First-principles data

PBEsol gives rhenium impurity at the CSL Σ5 (310)[001] symmetric tilt boundary in fcc copper (solute concentration at the boundary of 1 atom/0.81 nm²) (remark: the same calculation in r2SCAN missed its lab check) a segregation energy at the preferred site with respect to the substitutional position in bulk Cu (negative = exothermic) of -0.40 eV.